Computed values

r²SCAN+D3(BJ) predicts that a sheet of WMo2S5Te (Cm) (2 layers) has a cleavage energy of 0.48 J m-2.
rev-vdW-DF2 predicts that the (010) facet of TiWB$_{2}$ (No. 26) (9.0 Å film) has a workfunction of 4.73 eV.